Computed values

formula; symmetry; case; functional; remark; result
cubic MgO; Fm3̄m, no. 225; boron substituting for oxygen (B_O), charge state 0, 3 unpaired spins; HSE06 (partly with r2SCAN force constants) + T-matrix and Boltzmann transport; "the same calculation in r2SCAN missed its lab check; leaves out scattering by the defect's spin or reorientation"; defect concentration nd that lowers κL by 10% at 300 K 6.2e+19 per cm³
B4 ZnO; -; iron interstitial (Feᵢ), charge state +3, 5 unpaired electrons, free-carrier scattering neglected, directionally averaged; r2SCAN + T-matrix and Boltzmann transport; "this method missed its lab check on dopants that give free carriers; the defect's scattering is probably a little low; leaves out scattering by the defect's spin or reorientation"; "defect concentration nd that lowers κL by 10% at 300 K 4e+18 per cm³; defect concentration nd that lowers κL by 50% at 300 K 6.3e+19 per cm³"
rutile SnO₂; P4₂/mnm, no. 136; iron substituting for tin (Fe_Sn), charge state -1, 5 unpaired electrons, free-carrier scattering neglected, directionally averaged; r2SCAN + T-matrix and Boltzmann transport; "this method missed its lab check on dopants that give free carriers; the defect's scattering is probably a little low; leaves out scattering by the defect's spin or reorientation"; defect concentration nd that lowers κL by 10% at 300 K 1.3e+20 per cm³
beta-Ga2O3; C2/m; Nb on Ga's site, octahedral Ga site, charge +1, 1 unpaired electron, no free-carrier scattering, averaged over directions; HSE06 (partly with r2SCAN force constants) + T-matrix and Boltzmann transport; "the same calculation in r2SCAN missed its lab check on dopants that give free carriers; the defect's scattering is probably a little low; leaves out scattering by the defect's spin or reorientation"; defect concentration nd that lowers κL by 10% at 300 K 1.5e+20 per cm³
zinc-blende SiC; -; copper substituting for carbon (Cu_C), charge state 0, 3 unpaired spins; HSE06 (partly with r2SCAN force constants) + T-matrix and Boltzmann transport; "the same calculation in r2SCAN missed its lab check; leaves out scattering by the defect's spin or reorientation; may not be converged in the phonon mesh; from a small supercell, whose images affect the defect strongly"; "defect concentration nd that lowers κL by 10% at 300 K 2.2e+18 per cm³; defect concentration nd that lowers κL by 50% at 300 K 5.2e+19 per cm³"
β-Si3N4; P63/m; As on N's site, 6h N site, charge -2, As relaxed off the site, no free-carrier scattering, averaged over directions; HSE06 (partly with r2SCAN force constants) + T-matrix and Boltzmann transport; "the same calculation in r2SCAN missed its lab check on dopants that give free carriers; the defect's scattering is probably a little low; may not be converged in the phonon mesh; this method makes the pure crystal's conductivity far too high; a defect's relative effect may be much too large"; "defect concentration nd that lowers κL by 10% at 300 K 2.3e+18 per cm³; defect concentration nd that lowers κL by 50% at 300 K 3e+19 per cm³"